First-principles data

crystal, space group, system, functional, remark, result
Hf in place of one N atom 2.1 Å below the TiN(100) surface, -, Hf relaxes off the site, BEEF-vdW on rescaled rev-vdW-DF2 geometries, "the same calculation in rev-vdW-DF2 missed its lab check on pure metals; metastable, as a structure with a displaced host atom lies over 1 eV lower", E_subst(Hf_N) relative to Hf(s) and NH3(g) − 3/2 H2 11.31 eV; segregation energy relative to the equivalent site 4.3 Å below the surface (negative if this site is favored) 0.43 eV
"third transition state in the aqueous cleavage of the Si-O bond of Si-OH at a corner of the cube Si8O12, whose other corners bear H (a cluster model of SiO2) by HF2⁻", -, "3 further explicit waters, etchant at 1 mol/L, associative path; at this point: Si-O breaks", ωB97M-V/SMD//B3LYP-D4, -, Si–O(leaving group) Wiberg bond index 0.22; partial charge on the central Si from IAO population analysis 1.97 e; IAO atomic charge on the departing O atom -0.77 e
initially bare Cu2O(111) surface at HCl coverage of 2.4 nm⁻², -, in-plane supercell area: 1.24 nm2, r²SCAN+rVV10, "a rebuilt layer, which a real surface needn't reach", "initial-state mean Bader charge of the surface copper atoms that go on to bond 1 added Cl 0.32 e; mean Bader charge of surface Cu bonded to 1 added Cl, after modification 0.51 e; mean length of the intact back bonds to Cu, O before the modification (surface Cu bonded to 1 Cl of the added atoms) 2.319 Å; mean length of the intact back bonds to Cu, O after the modification (surface Cu bonded to 1 Cl of the added atoms) 2.515 Å"
amorphous In-Zn mixed oxide with a molar In-to-Zn ratio of 5:1, -, "In atom (bonded to 4 O and 1 H; to 5 O without the defect; 2.20 Å from the defect) at an O vacancy holding one H (charge +1; as H on metal; the missing O was bonded to 3 In; nearest metals In at 2.1 Å, In at 2.3 Å, In at 2.4 Å, Zn at 3.1 Å and In at 3.8 Å)", r²SCAN, "not checked against measurements; a learned potential made the glass; without the cell's charged background, about 0.2 eV higher per unit of positive charge; with the core hole its sign may differ", initial-state In 1s core-level binding energy shift relative to the In average in the defect-free film 0.58 eV; initial-state In 1s core-level shift (CLS) from the same atom's binding energy in the pristine structure 0.59 eV
4H-silicon carbide, P63mc, "substitutional Pt on the Si site (Pt_Si), 4H polytype, charge -2, spin 1, on the hexagonal site of Si, about C3v symmetry, nucleus: Pt with 4 C at 2.09 to 2.13 Å, part of the defect and with the most spin", r²SCAN on HSE06 geometries, the ground state is unsure, atomic spin population (Voronoi partitioning) 0.721 electrons
the aqueous cleavage of the Ge-F bond of Ge(OH)3-F by HF with H3O⁺, -, "3 further explicit waters, etchant at 1 mol/L, its parts already together, an alternative to the lowest path found, associative path", r²SCAN-D4/SMD//B3LYP-D4, this method missed its lab check, "free energy of activation ΔG_act (25 °C, max. rise from reactants or any prior minimum) 34.9 kJ mol⁻¹"
amorphous In-Ga mixed oxide with a molar In-to-Ga ratio of 1:1, -, "O atom (bonded to 1 In and 2 Ga; 3.69 Å from the defect) at interstitial H (charge -1; as a hydroxyl; nearest metals Ga at 2.6 Å, In at 2.7 Å, In at 2.9 Å, In at 2.9 Å and Ga at 2.9 Å)", r²SCAN, "such values missed their lab check; a learned potential made the glass; metals trap two of the electrons, and in HSE06 such forms are almost never as stable as charge +1", ¹⁷O quadrupolar coupling constant C_Q 6.45 MHz; EFG asymmetry parameter η 0.37
"unsaturated bond on a Ge atom bonded to three other Ge atoms, close to the interface of GeO2 on Ge(001)", -, "0.9 Å into the Ge from interface 1, total charge 0, reaction: among the atoms of Ge• + NH3, a step that breaks Ge-Ge and N-H and forms Ge-H and Ge-N", r²SCAN+rVV10 + transition-state theory with a kT/h prefactor, "one path at one site in one model; a more direct path may be much lower; may include a change elsewhere in the stack; more than one step, with one saddle converged; not checked against measurements", log10(k_f/s⁻¹) with zero-point energy correction at 125 °C -14.3; log10(k_f/s⁻¹) with zero-point energy correction at 400 °C -2.9
gallium(III) phosphide (GaP), F-43m, "O on P's site at the Ga core of the Lomer edge dislocation, Burgers vector 1/2⟨110⟩, line along ⟨110⟩, glide plane (001), core structure: 5/7 ring, one defect per 15.4 Å of line", HSE06 on r²SCAN geometries, not checked against measurements; the crystal between the cell's cores is strongly sheared, "most stable charge state at the dislocation core with the Fermi level at mid-gap 1 e; thermodynamically stable defect charge state in bulk, midgap Fermi level 1 e; Fermi level above the bulk VBM at which the defect in the bulk changes between charge states +1 and 0 1.39 eV; Fermi level above the bulk VBM at which the defect in the bulk changes between charge states 0 and -1 1.48 eV"
alpha-cristobalite SiO2 (101) surface carrying 4.9 × 10¹⁴ single silanols/cm², -, "band of the O-H stretch of OH bonded to Zr (the 2nd highest in wavenumber of 3 such; one mode per cell) at the reacting site before the step Zr-O-H* + HfCl4 → Zr-O-HfCl3* + HCl (earlier: ZrCl4 binds at O-H and loses Cl as HCl, then H2O replaces the grafted group's Cl with OH, releasing HCl (three times)), slab model with a cell area of 1.6 nm²", PBEsol, -, mean internuclear distance r of the bonds taking part in the stretch 0.970 Å
adsorbate-free rutile-type SnO2(110), -, "ordered monolayer of the carboxylic acid C7H5F9O2 (R-COOH → RCOO* + H*, R = 1H,1H,2H,2H-perfluorohexyl, H* on a surface anion), 2.33 molecules per square nanometre, with 1 in the computational cell", rev-vdW-DF2, this kind of calculation missed its lab check; sensitive to the slab's thickness, "SAM thickness (uncoated surface's top atom to molecules' top atom, H atoms excluded) 6.3 Å"
"amorphous multicomponent oxide with In, Ga and Zn cations in a mole ratio of 3:1:2", -, "O atom (bonded to 3 In and 1 Zn; 3.09 Å from the defect) at interstitial H (charge +1; as a hydroxyl; nearest metals In at 2.4 Å, In at 2.4 Å, Ga at 2.4 Å, Zn at 2.6 Å and Zn at 3.2 Å)", r²SCAN, such values missed their lab check; a learned potential made the glass, ¹⁷O quadrupolar coupling constant C_Q -1.11 MHz; EFG asymmetry parameter η 0.54